Computed values

* Hf2PtSi2 (P4/mbm): r2SCAN meta-GGA volume 16.3 Å³ per atom